First-principles data

TM gives the (110) surface of LaCoPdP2 [P4/nmm] (8.2 Å film) a D(E) averaged from about 0.2 eV below to about 0.2 eV above EF of 0.644 states/eV per atom.
r2SCAN meta-GGA predicts that monoclinic Zr3Ta2C5 [#12] has a D(E) averaged from about 0.2 eV below to about 0.2 eV above EF of 0.230 states/eV per atom.
DFT (PBEsol) gives B2 NpTe a D(E) averaged from about 0.2 eV below to about 0.2 eV above EF of 3.251 states/eV per atom, an average vF of 0.971 10⁵ m/s, a spin polarization near EF of 90.78 % and a largest atomic spin magnetic moment of 4.100 Bohr magnetons.
HSE06 hybrid DFT gives NiCu2 [P-3m1] a D(E) averaged from about 0.2 eV below to about 0.2 eV above EF of 0.403 states/eV per atom and an average vF of 7.027 10⁵ m/s.
SOGGA gives the (110) surface plane of Heusler TiPd2Al (slab thickness = 19.7 Å) a D(E) averaged from about 0.2 eV below to about 0.2 eV above EF of 0.766 states/eV per atom.
LDA+SOC gives CaGa3Al [I4mm] a D(E) averaged from about 0.2 eV below to about 0.2 eV above EF of 0.204 states/eV per atom.
r2SCAN meta-GGA gives the (10-11) surface plane of rhombohedral Co4Pd [#166] (slab thickness = 8.8 Å) a D(E) averaged from about 0.2 eV below to about 0.2 eV above EF of 0.803 states/eV per atom, a spin polarization near EF of -68.53 % and a largest atomic spin magnetic moment of 2.176 Bohr magnetons.
vdW-DF3-opt1 predicts that the (001) surface of Ni2AuCu8 [C2/m] (11.0 Å film) has a D(E) averaged from about 0.2 eV below to about 0.2 eV above EF of 0.469 states/eV per atom.
r2SCAN+rVV10 gives tetragonal ScNi2P2 [#139] a D(E) averaged from about 0.2 eV below to about 0.2 eV above EF of 0.279 states/eV per atom.
HSE06 hybrid DFT predicts that the (100) surface plane of tetragonal CsCo2P2 [#139] (slab thickness = 3.6 Å) has a D(E) averaged from about 0.2 eV below to about 0.2 eV above EF of 0.717 states/eV per atom.
r2SCAN meta-GGA gives the (0001) surface plane of rhombohedral Fe2Co2Ge [#166] (slab thickness = 12.4 Å) a D(E) averaged from about 0.2 eV below to about 0.2 eV above EF of 0.425 states/eV per atom, a spin polarization near EF of -19.86 % and a largest atomic spin magnetic moment of 3.150 Bohr magnetons.
r2SCAN+SOC predicts that RhPt5Pd4 [P4/mmm] has a D(E) averaged from about 0.2 eV below to about 0.2 eV above EF of 1.552 states/eV per atom.